DFT results

[r²SCAN] Cr3 O4 Sr1 (Pm-3n): largest atomic moment = 2.82 μB, magnetisation = 0.00 T, lead of parallel spins over the best other order = -316 meV per magnetic atom
[r²SCAN] CsHf3N4 (R-3m): formation energy = -1.55 eV/atom
[r²SCAN] MoFe7As16 (P2/m): shear modulus = 96 GPa, Young's modulus = 225 GPa
[r²SCAN] NbCuSi (P4/nmm): bulk modulus = 195 GPa
[r²SCAN] Zn3BeSe4 (P-43m): bulk modulus = 68 GPa
[HSE06+D3] Ga8 Mg7 S8 Se12 Si1 (P3m1): net magnetic moment = 0.00 μB/atom
[r2SCAN+rVV10] Cs2AgUBr6 (I4/m): volume = 36.2 Å³/atom
[r²SCAN] Cr3Ir2Au2 (P4/mmm): shear modulus = 69 GPa, Young's modulus = 184 GPa
[r2SCAN+U] K2Ba4Ni5TeO18 (P-3m1): formation energy = -1.69 eV/atom
[r²SCAN] Os4 Si1 Sn1 Ti2(2 1 1) surface (P4/mmm): surface energy = 2.69 J/m2
[HSE06] B4As3S4 (P-3): calculated least direct gap = 2.18 eV
[r²SCAN] CaY7Ag2GeSi6As3 (Cm), (42-1) surface: surface energy = 0.93 J/m2
[r²SCAN] La8 N16 Sr1 Zr7 (P1): formation energy = -1.68 eV/atom
[HSE06] B1 Gd1 O5 Si1 (P21/c): calculated least direct gap = 7.24 eV
[r²SCAN] Ni6Ir15Pt4Ga2 (C2/m), (001) surface, slab: large: adsorption energy of H by r2SCAN = -0.24 eV, adsorption energy of O by r2SCAN = 1.27 eV, adsorption energy of H less that of O by r2SCAN = -1.52 eV
[r2SCAN+rVV10] Bi2 Mg5 Te2(1 0 2) surface (P42/nmc): surface energy = 0.49 J/m2
[RPBE] Au9 K2 Mg1(0 0 1) surface (P2/m) (remark: on the KAu side of (001), with the saddle 0.45 eV below the gas): barrier to splitting gaseous O2 in RPBE = 0.00 eV
[r²SCAN] Mo3 O12 Sc2 (Ia-3d): formation energy = -2.63 eV/atom
[HSE06] Ac2GaN3 (Cmc21): calculated least direct gap = 1.61 eV, calculated band gap with spin-orbit coupling = 1.19 eV
[r2SCANh] Ag1 Cd7 Ga1 Mg23 O32 (Cm): calculated band gap = 2.42 eV
[r²SCAN] NiCu17Ge2 (Pmm2): net magnetic moment = 0.00 μB/atom
[r2SCAN+rVV10] Hg1 Mg30 Se31 Zn1 (P4mm): volume = 20.5 Å³/atom
[r2SCAN+rVV10] Cu2GeTe3 (Cc): density = 6.11 g/cm³, energy above competing phases = 17 meV/atom, cohesive energy = 3.40 eV/atom; vs experiment: Cu2GeTe3 (phase not stated): density = 6.13 g/cm³ (300 K)
[r²SCAN] LaBiGa2O6 (Cmc21): electronic permittivity by r2SCAN = 5.17